Formula; Space group; Method; Remark; Formation energy from the elements [eV/atom]
NiSnTe₂; R3̄m, rhombohedral; HSE06; doubtful: it includes the strain energy of another functional's geometry; -0.12
LaAgCdAs2; P3m1; SCAN; -; -0.79
Mg₂CdCuS₄; R3m, rhombohedral; r2SCAN; -; -0.99
ZnBeSi₂As₄; I4̄, tetragonal; r2SCAN+rVV10; -; -0.27
TaRu₃Co₂; P6̄m2, hexagonal; r2SCAN+rVV10; -; 0.22
PbIn₄P₄Se; R3m, rhombohedral; HSE06; -; -0.27
ZnLa₂; P4/mmm, tetragonal; AM05; -; -0.18
defect chalcopyrite manganese gallium selenide; -; HSE06; doubtful: it includes the strain energy of another functional's geometry; -0.81